Simulation summary

Calculations on the aqueous oxidation of the Ge-H bond of GeH(GeH3)2-H (a cluster model of germanium) by peracetic acid with HF (3 further explicit waters, etchant at 1 mol/L, its parts already together, one-step oxidation) with ωB97M-V/C-PCM//B3LYP-D4 (remark: this method missed its lab check) yield a Gibbs free energy of the reactant complex relative to the separated reactants at 25 °C of 40.9 kJ/mol and a Gibbs energy ΔG of the post-reactive complex relative to the reactants at infinite separation (25 °C) of -333.0 kJ/mol.